DFT results

According to MVS, Mg3SSeTe in Imm2 (remark: doubtful) has a harmonic average of the effective mass of holes over crystal directions of 0.757 m_e. At the DFT-HSE06 level, ordered In0.75Al0.25As0.75Sb0.25 in Pmm2 shows an average volume per atom of 28.6 Å^3/atom.